crystal  space group  method  theoretical band gap [eV]
Pb₂ZrSnO₆  Pmm2, #25  HSE06  3.9